DFT results

The band of the umbrella of CH3 bonded to N (mixed with the antisymmetric deformation of CH3 bonded to N; 6 modes per cell) at the reacting site after the step HfCp(NMe2)3 → Hf(C5H5)(NMe2)2* + NMe2* on clean Si(100)-p(2×2) with buckled dimers (simulation cell of 1.2 nm²) was studied in r²SCAN+rVV10 (remark: the product may have lower forms), where its harmonic wavenumber (intensity-weighted mean) equals 1415 cm-1 and its harmonic wavenumber with D in place of H equals 1056 cm-1.